Relaxed structures from a DFT study of Sn on Si's site at the Si core of the 90° Shockley partial in SiC (F-43m)

They can include metastable forms and reference structures, such as a clean host or a free molecule. Learned potentials proposed many of the starting structures, and made any amorphous part.

The defect in the dipole's cell (C288Si287Sn), relaxed in r2SCAN:
576
Lattice="15.0888 -15.1411 0.0158 16.9147 15.1411 -0.0209 0 0 12.3218" pbc="T T T"
Si 17.454 -12.285 0.013
C 12.054 -10.416 0.011
C 17.393 -10.398 0.009
Si 13.837 -9.782 0.01
C 8.443 -7.881 0.018
C 13.825 -7.888 0.007
Si 15.609 -7.256 0.006
C 15.646 -5.366 0.005
C 20.927 -5.378 0.005
Si 22.699 -4.782 0.021
Si 6.601 -4.695 0.013
Si 17.433 -4.734 0.002
C 22.754 -2.897 0.022
C 27.845 -2.915 0.007
C 6.525 -2.803 0.008
Si 2.872 -2.195 0.013
Si 14.037 -2.2 0
C 2.611 -0.308 0.035
C 14.295 -0.317 0.001
Si 0.806 0.321 0.006
Si 6.018 0.361 0.013
C 16.278 2.211 -0.005
C 27.267 2.158 0.006
Si 18.079 2.843 -0.007
Si 29.043 2.829 -0.006
Si 12.826 2.916 -0.005
C 18.153 4.734 -0.001
C 23.549 4.684 0.029
C 12.876 4.782 0.002
Si 25.351 5.332 0.005
Si 14.633 5.386 0
Si 19.949 5.356 0.004
C 9.337 7.252 -0.005
C 14.639 7.262 0.004
C 19.966 7.254 0.002
Si 11.103 7.857 0.017
Si 16.402 7.891 -0.001
Si 21.756 7.888 0.007
C 11.081 9.719 0.046
C 16.364 9.777 -0.005
C 21.731 9.79 -0.003
Si 12.827 10.357 0.004
Si 18.127 10.41 -0.007
C 18.029 12.299 -0.014
Si 14.47 12.908 -0.017
Sn 10.807 0.423 0.069
Si 23.544 2.758 0.065
Si 24.523 -2.321 0.169
C 25.057 -0.498 0.606
C 26.59 -0.492 1.316
Si 8.664 0.515 1.274
C 13.051 -12.937 1.547
C 14.738 -10.409 1.549
C 20.028 -10.365 1.532
Si 16.505 -9.773 1.548
C 11.131 -7.889 1.548
C 16.492 -7.887 1.545
C 21.774 -7.877 1.538
Si 12.932 -7.26 1.548
Si 18.261 -7.25 1.544
Si 23.544 -7.287 1.55
C 12.969 -5.361 1.548
C 18.293 -5.369 1.542
C 7.55 -5.298 1.55
Si 20.067 -4.751 1.544
Si 9.369 -4.664 1.514
Si 14.774 -4.733 1.546
C 20.151 -2.867 1.538
C 14.881 -2.839 1.546
C 9.414 -2.735 1.463
Si 16.699 -2.204 1.538
C 22.174 -0.379 1.488
C 16.942 -0.318 1.524
Si 18.765 0.312 1.496
Si 30.171 0.311 1.512
C 3.256 2.229 1.536
C 13.641 2.215 1.536
C 18.961 2.201 1.526
C 8.426 2.344 1.485
Si 15.422 2.848 1.537
Si 20.795 2.806 1.532
Si 4.976 2.907 1.52
Si 10.188 2.976 1.53
C 15.494 4.737 1.54
C 20.846 4.711 1.542
C 26.243 4.666 1.54
C 10.208 4.82 1.547
Si 6.693 5.408 1.51
Si 11.987 5.387 1.542
Si 17.274 5.368 1.539
C 17.29 7.26 1.54
C 22.667 7.253 1.55
Si 13.747 7.876 1.545
Si 19.07 7.891 1.54
C 13.713 9.752 1.548
C 19.04 9.787 1.536
Si 15.462 10.396 1.536
Si 20.82 10.431 1.536
C 15.37 12.281 1.524
Si 17.108 12.93 1.524
C 16.884 14.821 1.52
Si 14.812 -12.298 1.552
Si 11.131 -9.806 1.553
Si 7.545 -7.231 1.56
C 23.541 -5.44 1.558
Si 25.291 -4.835 1.624
C 3.823 -2.813 1.557
Si 21.926 -2.269 1.552
Si 26.965 -2.328 1.554
Si 11.361 -2.19 1.556
Si 5.608 -2.144 1.571
C 5.325 -0.256 1.62
Si 3.472 0.344 1.569
Si 13.511 0.316 1.571
Si 26.268 2.728 1.552
Si 22.654 5.33 1.567
C 11.987 7.249 1.555
C 25.263 -2.992 1.714
C 11.819 -0.386 1.718
C 24.384 2.109 1.656
Si 23.922 0.234 1.868
C 9.075 -0.282 2.935
Si 8.596 -2.113 3.036
C 29.277 -0.336 3.011
Si 21.344 0.271 3.017
Si 27.401 0.265 2.963
Si 7.563 2.967 3.031
C 7.572 4.816 3.05
C 15.712 -12.929 3.091
Si 17.461 -12.287 3.095
C 12.05 -10.425 3.089
C 17.394 -10.403 3.088
Si 13.834 -9.787 3.088
Si 19.147 -9.759 3.083
C 8.442 -7.885 3.097
C 13.825 -7.893 3.086
C 19.131 -7.887 3.083
Si 15.609 -7.26 3.085
Si 20.894 -7.27 3.08
Si 10.237 -7.236 3.086
C 15.648 -5.37 3.083
C 20.903 -5.413 3.084
C 10.259 -5.31 3.075
Si 22.669 -4.841 3.091
Si 12.088 -4.727 3.097
Si 17.433 -4.736 3.081
Si 6.651 -4.639 3.096
C 22.677 -3.016 3.088
C 27.848 -2.902 3.102
C 12.178 -2.845 3.117
C 17.539 -2.849 3.077
C 6.643 -2.67 3.096
Si 2.864 -2.199 3.091
Si 14.032 -2.197 3.093
Si 19.328 -2.222 3.075
C 2.618 -0.308 3.091
C 14.322 -0.311 3.119
C 19.552 -0.334 3.053
Si 0.818 0.321 3.073
Si 10.866 0.333 3.115
Si 16.117 0.322 3.088
C 11.007 2.232 3.052
C 16.286 2.211 3.075
C 21.659 2.159 3.095
C 27.242 2.163 3.065
C 5.813 2.356 3.074
Si 18.087 2.842 3.071
Si 29.031 2.817 3.061
Si 12.785 2.851 3.071
C 12.842 4.734 3.08
C 18.159 4.736 3.077
C 23.545 4.682 3.129
Si 25.352 5.327 3.087
Si 9.335 5.415 3.078
Si 14.616 5.362 3.079
Si 19.956 5.359 3.082
C 14.627 7.244 3.083
C 9.334 7.265 3.085
C 19.976 7.265 3.08
Si 11.105 7.851 3.101
Si 16.394 7.882 3.079
Si 21.771 7.905 3.086
C 11.09 9.703 3.129
C 16.359 9.77 3.076
C 21.761 9.829 3.077
Si 12.826 10.359 3.094
Si 18.123 10.406 3.074
C 18.024 12.295 3.065
Si 14.464 12.916 3.056
Si 6.003 0.506 3.224
Si 23.533 2.758 3.185
Si 24.358 -2.346 3.266
C 23.847 -0.512 3.73
Si 8.091 0.514 4.28
C 22.308 -0.499 4.403
C 26.734 -0.38 4.548
C 13.036 -12.94 4.623
Si 14.806 -12.304 4.629
C 14.734 -10.415 4.629
C 20.025 -10.361 4.634
Si 11.149 -9.784 4.631
Si 16.502 -9.777 4.628
C 11.141 -7.878 4.625
C 16.489 -7.891 4.625
C 21.774 -7.873 4.623
Si 12.94 -7.261 4.628
Si 18.258 -7.255 4.622
Si 23.543 -7.275 4.639
Si 7.544 -7.233 4.638
C 12.98 -5.371 4.627
C 18.289 -5.376 4.622
C 23.542 -5.422 4.645
C 7.549 -5.302 4.635
Si 20.061 -4.764 4.621
Si 9.366 -4.668 4.627
Si 14.78 -4.737 4.624
C 20.138 -2.891 4.618
C 3.805 -2.832 4.626
C 14.895 -2.848 4.623
C 9.404 -2.74 4.628
Si 21.908 -2.325 4.609
Si 26.959 -2.271 4.632
Si 16.706 -2.206 4.619
Si 5.572 -2.146 4.633
C 16.954 -0.321 4.62
Si 13.444 0.335 4.645
Si 18.751 0.315 4.601
Si 30.15 0.308 4.571
C 3.249 2.229 4.626
C 13.633 2.219 4.617
C 18.951 2.206 4.615
C 8.43 2.326 4.556
Si 15.422 2.845 4.614
Si 20.776 2.821 4.62
Si 26.338 2.807 4.638
Si 4.971 2.913 4.626
Si 10.189 2.902 4.594
C 15.491 4.734 4.619
C 20.84 4.721 4.626
C 26.279 4.711 4.622
C 10.211 4.769 4.607
Si 22.647 5.342 4.649
Si 6.692 5.409 4.599
Si 11.98 5.37 4.623
Si 17.273 5.364 4.617
C 11.984 7.236 4.636
C 17.288 7.255 4.619
C 22.664 7.26 4.631
Si 13.746 7.867 4.625
Si 19.068 7.886 4.62
C 13.715 9.741 4.627
C 19.035 9.78 4.614
Si 15.461 10.395 4.615
Si 20.814 10.421 4.615
C 15.368 12.285 4.602
Si 17.108 12.931 4.603
C 16.886 14.823 4.586
Si 25.3 -4.823 4.683
C 25.278 -2.972 4.739
Si 11.302 -2.167 4.655
C 5.158 -0.283 4.689
C 11.575 -0.278 4.707
Si 3.413 0.335 4.651
C 24.557 2.143 4.741
Si 24.989 0.26 4.953
C 7.818 -0.283 5.981
Si 21.519 0.262 6.047
Si 8.32 -2.139 6.101
C 19.645 -0.337 6.099
C 29.359 -0.34 6.127
Si 16.104 0.321 6.147
Si 27.566 0.263 6.082
C 21.692 2.16 6.136
C 5.869 2.258 6.149
C 11.067 2.345 6.149
Si 7.582 2.94 6.108
C 7.574 4.795 6.13
Si 9.341 5.391 6.146
C 18.028 12.297 6.147
Si 14.469 12.907 6.143
C 15.705 -12.929 6.172
Si 17.454 -12.286 6.175
C 12.054 -10.418 6.172
C 17.392 -10.399 6.17
Si 13.837 -9.786 6.171
Si 19.143 -9.741 6.165
C 8.443 -7.881 6.179
C 13.827 -7.895 6.168
C 19.135 -7.868 6.164
Si 15.61 -7.26 6.167
Si 10.243 -7.244 6.166
Si 20.903 -7.249 6.163
C 15.651 -5.37 6.165
C 20.926 -5.377 6.166
C 10.275 -5.332 6.153
Si 22.698 -4.78 6.181
Si 6.6 -4.695 6.174
Si 12.098 -4.728 6.161
Si 17.436 -4.736 6.163
C 22.753 -2.895 6.183
C 27.844 -2.917 6.168
C 6.524 -2.803 6.17
C 12.205 -2.837 6.157
C 17.546 -2.847 6.159
Si 2.872 -2.196 6.174
Si 14.043 -2.204 6.159
Si 19.342 -2.22 6.151
C 2.611 -0.309 6.196
C 14.307 -0.319 6.157
Si 0.806 0.32 6.167
Si 6.042 0.363 6.187
C 16.279 2.21 6.155
C 27.267 2.157 6.167
Si 18.081 2.843 6.153
Si 23.545 2.758 6.226
Si 29.042 2.827 6.155
Si 12.822 2.897 6.156
C 18.153 4.734 6.16
C 23.549 4.684 6.19
C 12.864 4.764 6.163
Si 25.351 5.331 6.166
Si 14.627 5.377 6.161
Si 19.949 5.356 6.165
C 9.337 7.246 6.156
C 14.634 7.255 6.165
C 19.966 7.254 6.163
Si 11.102 7.853 6.178
Si 16.399 7.887 6.16
Si 21.755 7.888 6.168
C 11.08 9.716 6.207
C 16.362 9.774 6.156
C 21.73 9.79 6.159
Si 12.826 10.355 6.165
Si 18.126 10.408 6.154
Si 24.523 -2.321 6.33
Si 10.912 0.497 6.291
C 25.057 -0.498 6.767
Si 8.81 0.511 7.338
C 26.59 -0.493 7.477
C 9.414 -2.733 7.612
C 22.175 -0.378 7.65
C 8.445 2.325 7.631
C 13.05 -12.937 7.708
Si 14.812 -12.298 7.713
C 14.738 -10.411 7.711
C 20.027 -10.365 7.693
Si 11.131 -9.807 7.714
Si 16.504 -9.773 7.71
C 11.132 -7.891 7.709
C 16.492 -7.887 7.707
C 21.773 -7.877 7.698
Si 12.934 -7.266 7.706
Si 18.261 -7.25 7.706
Si 23.542 -7.285 7.706
Si 7.545 -7.23 7.721
C 12.975 -5.371 7.701
C 18.294 -5.369 7.704
C 23.54 -5.438 7.716
C 7.551 -5.296 7.71
Si 20.067 -4.751 7.706
Si 9.37 -4.663 7.671
Si 14.778 -4.738 7.703
C 20.152 -2.867 7.7
C 3.823 -2.813 7.718
C 14.891 -2.845 7.701
Si 21.926 -2.268 7.714
Si 26.965 -2.328 7.715
Si 11.349 -2.164 7.677
Si 16.706 -2.206 7.695
Si 5.608 -2.143 7.732
C 11.768 -0.309 7.714
C 16.954 -0.32 7.678
Si 3.474 0.343 7.728
Si 13.513 0.324 7.707
Si 18.772 0.312 7.654
Si 30.17 0.31 7.672
C 3.257 2.229 7.697
C 13.648 2.217 7.696
C 18.964 2.201 7.686
Si 26.268 2.727 7.713
Si 15.426 2.849 7.697
Si 20.797 2.807 7.693
Si 4.977 2.906 7.68
Si 10.198 2.95 7.682
C 15.494 4.736 7.7
C 20.847 4.711 7.703
C 26.243 4.666 7.701
C 10.216 4.8 7.696
Si 22.654 5.33 7.728
Si 6.692 5.407 7.669
Si 11.987 5.382 7.703
Si 17.274 5.368 7.7
C 11.987 7.245 7.715
C 17.29 7.259 7.701
C 22.668 7.254 7.711
Si 13.746 7.873 7.706
Si 19.07 7.891 7.701
C 13.712 9.75 7.709
C 19.04 9.787 7.697
Si 15.461 10.395 7.697
Si 20.82 10.431 7.697
C 15.369 12.28 7.685
Si 17.107 12.929 7.685
C 16.883 14.82 7.68
Si 25.29 -4.835 7.784
C 5.329 -0.256 7.78
C 24.384 2.109 7.817
C 25.263 -2.992 7.875
Si 23.922 0.234 8.03
C 9.095 -0.271 9.066
Si 27.401 0.265 9.124
C 17.393 -10.403 9.249
Si 13.834 -9.787 9.25
Si 19.147 -9.759 9.243
C 13.825 -7.893 9.248
C 19.131 -7.887 9.244
Si 15.609 -7.259 9.247
Si 20.894 -7.27 9.241
Si 10.237 -7.234 9.246
C 15.648 -5.37 9.245
C 20.903 -5.413 9.245
C 10.26 -5.307 9.232
Si 12.091 -4.727 9.235
Si 17.433 -4.735 9.243
C 22.677 -3.016 9.249
C 12.185 -2.845 9.228
C 17.539 -2.848 9.239
Si 14.039 -2.2 9.239
Si 19.328 -2.221 9.237
Si 8.606 -2.101 9.185
C 2.614 -0.308 9.249
C 14.334 -0.315 9.246
C 19.551 -0.333 9.216
C 29.276 -0.336 9.172
Si 0.817 0.322 9.232
Si 10.883 0.337 9.198
Si 16.125 0.321 9.233
Si 21.344 0.271 9.179
C 11.013 2.236 9.217
C 16.289 2.212 9.234
C 27.242 2.163 9.226
C 5.819 2.354 9.232
Si 18.089 2.842 9.231
Si 29.031 2.818 9.222
Si 12.79 2.853 9.233
Si 7.574 2.954 9.178
C 12.845 4.736 9.242
C 18.16 4.736 9.237
C 7.575 4.809 9.203
Si 25.352 5.328 9.248
Si 9.335 5.419 9.224
Si 14.618 5.363 9.241
Si 19.957 5.359 9.242
C 14.628 7.245 9.244
C 9.333 7.267 9.236
C 19.977 7.266 9.24
Si 16.395 7.882 9.241
Si 21.772 7.907 9.246
C 16.359 9.77 9.237
C 21.763 9.831 9.238
Si 18.123 10.406 9.235
C 18.023 12.295 9.226
Si 14.464 12.917 9.217
C 15.711 -12.928 9.251
Si 17.46 -12.286 9.255
C 12.05 -10.424 9.251
C 8.442 -7.884 9.258
Si 22.669 -4.841 9.251
Si 6.654 -4.636 9.256
C 27.848 -2.902 9.263
C 6.647 -2.666 9.255
Si 2.864 -2.198 9.251
C 21.659 2.159 9.256
Si 23.533 2.759 9.346
C 23.546 4.683 9.29
Si 11.105 7.853 9.26
C 11.09 9.704 9.288
Si 12.826 10.36 9.254
Si 24.358 -2.345 9.427
Si 6.006 0.503 9.381
C 23.846 -0.511 9.892
Si 8.097 0.52 10.422
C 22.307 -0.499 10.565
C 11.702 -0.36 10.675
C 26.734 -0.379 10.709
Si 30.15 0.308 10.732
C 8.435 2.331 10.716
Si 10.185 2.948 10.74
C 16.886 14.823 10.747
C 13.036 -12.94 10.784
Si 14.806 -12.303 10.79
C 14.734 -10.413 10.791
C 20.027 -10.361 10.792
Si 11.149 -9.783 10.791
Si 16.502 -9.776 10.79
C 11.141 -7.875 10.785
C 16.489 -7.889 10.788
C 21.776 -7.876 10.782
Si 12.938 -7.255 10.787
Si 18.258 -7.254 10.784
Si 23.544 -7.276 10.796
Si 7.545 -7.231 10.799
C 12.975 -5.36 10.782
C 18.288 -5.375 10.784
C 23.543 -5.423 10.804
C 7.552 -5.299 10.795
Si 20.061 -4.765 10.783
Si 25.3 -4.823 10.843
Si 9.368 -4.663 10.786
Si 14.777 -4.733 10.784
C 20.137 -2.891 10.78
C 3.805 -2.832 10.786
C 14.889 -2.844 10.781
C 9.413 -2.729 10.78
Si 21.908 -2.326 10.771
Si 26.96 -2.271 10.793
Si 11.33 -2.195 10.771
Si 16.702 -2.204 10.78
Si 5.573 -2.145 10.791
C 5.146 -0.284 10.838
C 16.944 -0.318 10.779
Si 3.406 0.335 10.806
Si 13.48 0.326 10.775
Si 18.746 0.316 10.762
C 3.248 2.229 10.784
C 13.635 2.216 10.777
C 18.95 2.206 10.776
Si 15.423 2.846 10.774
Si 20.776 2.821 10.781
Si 26.339 2.807 10.799
Si 4.972 2.912 10.782
C 15.494 4.735 10.779
C 20.84 4.722 10.787
C 26.279 4.711 10.783
C 10.205 4.803 10.751
Si 22.647 5.342 10.81
Si 6.695 5.405 10.755
Si 11.983 5.38 10.783
Si 17.275 5.365 10.778
C 11.987 7.244 10.796
C 17.289 7.256 10.78
C 22.665 7.261 10.792
Si 13.748 7.871 10.786
Si 19.069 7.887 10.78
C 13.716 9.745 10.787
C 19.036 9.78 10.775
Si 15.462 10.397 10.776
Si 20.814 10.422 10.776
C 15.368 12.287 10.763
Si 17.108 12.931 10.764
C 25.278 -2.972 10.9
C 24.557 2.143 10.902
Si 24.989 0.26 11.115
C 7.782 -0.278 12.143
Si 21.516 0.262 12.208
Si 27.567 0.264 12.243
C 15.706 -12.928 12.333
Si 19.145 -9.741 12.325
C 19.136 -7.868 12.325
Si 20.905 -7.251 12.322
Si 10.242 -7.242 12.327
C 10.273 -5.329 12.314
Si 12.094 -4.723 12.323
C 12.199 -2.83 12.319
C 17.54 -2.845 12.321
Si 19.339 -2.219 12.312
Si 8.322 -2.136 12.265
C 19.638 -0.337 12.262
C 29.36 -0.339 12.288
Si 16.096 0.322 12.312
C 21.691 2.16 12.298
C 5.864 2.258 12.307
C 11.057 2.499 12.3
Si 7.576 2.942 12.266
C 7.575 4.796 12.29
Si 9.34 5.399 12.306
